First-principles data

ωB97M-V//ωB97X-D3(BJ) predicts that the gas-phase dissociation Hf(NMe2)(OEt) → Hf(NMe2) + OEt (remark: not checked against measurements; a structure keeps a stray imaginary mode) has a BDE at 0 K of 5.08 eV. DD-PBE0 + transition-state theory with r²SCAN prefactors gives H at an interstitial site in amorphous In-Zn oxide (In:Zn = 1:3 at. ratio) (153-atom sample no. 3) (remark: a learned potential made the glass; the activation energy is too high, to judge by measurements) a log10 of the defect diffusivity in cm²/s, charge +1, 100 °C of -21.0, a log10 of the defect diffusivity in cm²/s, charge +1, 200 °C of -16.8, a log10 of the defect diffusivity in cm²/s, charge +1, 300 °C of -14.0 and a log10 of the defect diffusivity in cm²/s, charge +1, 400 °C of -12.1. r²SCAN on r²SCAN+rVV10 geometries gives a surface O atom (bonded to 2 Hf, and to Zn of the adsorbate; level with the adsorbate-free surface's top heavy atom) beside intact adsorbed ZnEt2 on pristine (-111) facet of m-HfO2 (coverage 0.76 per nm²) an initial-state Bader charge of O (no core hole) of -1.26 e and an O Bader charge (core-hole state, incl. hole charge) of -0.77 e. r²SCAN on r²SCAN+rVV10 geometries predicts that a surface W atom (bonded to 10 W, and to O of the adsorbate; 0.1 Å above the adsorbate-free surface's top heavy atom; one of 2 alike) beside intact adsorbed acetylacetone (enol) on bare W(110) (coverage 0.88 per nm²) has an initial-state Bader charge of W (no core hole) of 0.28 e, a W Bader charge (core-hole state, incl. hole charge) of -0.29 e and a range of initial-state W 4f7/2 core-level shifts among like atoms (max − min) of 0.11 eV. HSE06 on r²SCAN geometries predicts that an O atom (bonded to 2 Ga and 2 Zn; 2.60 Å from the defect) at an O vacancy holding two H (charge +2; as one H on metal and a hydroxyl; the missing O was bonded to 1 Ga and 3 Zn; nearest metals Ga at 1.7 Å, Zn at 2.0 Å, Zn at 2.1 Å, Zn at 2.4 Å and Ga at 3.3 Å) in In-Ga-Zn oxide (amorphous, 1:3:6 metal atomic ratio) (remark: such values missed their lab check; a learned potential made the glass; includes a lasting rearrangement of the glass; the sign means little, as η is near 1) has a ¹⁷O quadrupole coupling constant (C_Q) of -3.07 MHz. HSE06-D3(BJ)//r²SCAN+rVV10 predicts that the reaction Si2Cl6 → SiCl3* + SiCl3* (dissociative adsorption; SiCl3 = trichlorosilyl) on bare β-Si3N4(0001) (1.50 nm² cell) has a calculated thin-slab Eg including surface states prior to reaction of 3.77 eV, a highest occupied level of the slab relative to the vacuum level before the reaction of -6.76 eV, a slab ε_LUMO referenced to the vacuum level (before reaction) of -2.99 eV and a calculated thin-slab band gap including surface states at the transition state of 1.08 eV. r²SCAN+rVV10//rev-vdW-DF2 gives H2O on Rh(111) (remark: the same calculation in rev-vdW-DF2 missed its lab check on binding energies; the slab's lower magnetic state isn't used) an adsorption Gibbs free energy ΔG_ads(T, p) at T = 200 °C and p = 10 Pa, harmonic approximation of 0.40 eV, an adsorption Gibbs free energy ΔG_ads(T, p) at T = 300 °C and p = 10 Pa, harmonic approximation of 0.61 eV and an adsorption Gibbs free energy ΔG_ads(T, p) at T = 400 °C and p = 10 Pa, harmonic approximation of 0.81 eV. ωB97M-V//ωB97X-D3(BJ) gives gaseous Sn(iPr) (name: isopropyltin) a contribution of tin 5p atomic orbitals to the molecular orbital that loses an electron on vertical ionization of 96 % and an RMS radius of the orbital vacated by vertical ionization of 1.9 Å. rev-vdW-DF2 gives Pt adatom on freestanding monolayer 1T-SnS2 a preferred charge state when the Fermi level lies at the middle of the band gap of 0.00 e. hybrid DFT (HSE06) predicts that a silicon-on-zirconium substitution (Si(Zr)) in baddeleyite (zirconia) (net spin 1 μB at charge +1 and 0 μB at charge 0, in a metastable form at charge 0) (remark: it has rearranged away from the named sites) has an E(+/0) - E_VBM of 1.04 eV and an E_CBM - E(+/0) of 4.25 eV. HSE06 on r²SCAN+rVV10 geometries gives monoclinic P21/c ZrO2 with 6.25% cation-site Y doping and 1.56% of O sites vacant for charge compensation (clamped to the polar phase's (001) plane at +3% biaxial strain, in its own lowest orientation, one quasi-random Zr30Y2O63 cell) (remark: not checked against measurements) a relative energy with respect to the ferroelectric Pca2_1 film of -119.1 meV per formula unit. RPBE gives a rhenium-on-ruthenium substitution (Re(Ru)) in ruthenium aluminide (Pm-3m, cubic) (remark: it's magnetic in only some functionals) a local magnetic moment of the Re defect atom, positive when parallel to the cell's total moment of 0.00 Bohr magnetons. transition-state theory on rev-vdW-DF2//r²SCAN+rVV10 predicts that the reaction Hf(NMe2)4 → C8H23HfN4* + H* (by C-H scission; Hf(NMe2)4 = tetrakis(dimethylamido)hafnium) at a full inhibitor layer of diethyl sulfide (bound by Et2S → C2H5S* + C2H5*; 2.5 per nm²), less one molecule per cell, on clean (0001) facet of Ru (1.57 nm² cell, gas at 10 Pa) (remark: not checked against measurements; assumes that the H is carried off; no path to this product was searched; the inhibitors move aside, over an unknown barrier; with estimated vibrations) has a log10 of the net turnover frequency in s⁻¹ at 150 °C, neglecting competing reactions of -2.3, a log10 of the net turnover frequency in s⁻¹ at 250 °C, neglecting competing reactions of -3.2 and a log10 of the net turnover frequency in s⁻¹ at 350 °C, neglecting competing reactions of -3.7. r²SCAN+rVV10 gives the reaction Al-O + H2O → Al-OH + H-O of one molecule with one Al-O bond in Al2O3 in the amorphous state (at one 1.79 Å bond picked as typical, with the attacked Al bonded to 4 O, and the leaving O to 3 Al at angles of 125° and 134° to the bond, in the product) (remark: a learned potential made the glass; other bonds change too; the attacked bond doesn't fully break) an atoms-in-molecules (AIM) charge on the Al undergoing attack of 2.51 e, a QTAIM charge of the leaving O atom of -1.57 e, a partial charge (Bader) on the molecule's O of -1.50 e and a net atomic charge of the transferred H from Bader analysis of 0.67 e. r²SCAN on PBEsol geometries gives randomly placed Pt vacancies in PtSi (Pnma) (12.0 per 100 lattice sites, or 24% of the Pt sites) (remark: the perfect host distorts too; a cell changed shape, which a film might not allow) a DOS at EF of 0.24 states/(eV atom). DFT (r2SCAN) predicts that an O atom (bonded to 3 In and 1 Zn; 3.14 Å from the defect) at interstitial H (charge -1; as a hydroxyl; nearest metals In at 2.5 Å, In at 2.6 Å, In at 2.8 Å, In at 2.8 Å and Zn at 3.4 Å) in In-Ga-Zn oxide (amorphous, 10:1:1 metal atomic ratio) (remark: not checked against measurements; a learned potential made the glass; it may ionize in a larger cell; metals trap two of the electrons, and in HSE06 such forms are almost never as stable as charge +1; without the cell's charged background, about 0.2 eV higher per unit of positive charge; with the core hole its sign may differ) has an initial-state chemical shift of the O 1s binding energy from its mean in the defect-free film of 0.56 eV and a defect-induced initial-state shift in the O 1s binding energy of the same atom of 0.03 eV.